Simulation summary

| formula | space group | functional | R at λ = 450 nm [%] | R at λ = 550 nm [%] | R at λ = 633 nm [%] | R at λ = 650 nm [%] |
|---|---|---|---|---|---|---|
| Mn₆Zn₂CN | P4/mmm | DFT (r2SCAN) | 46 | 49 | 46 | 46 |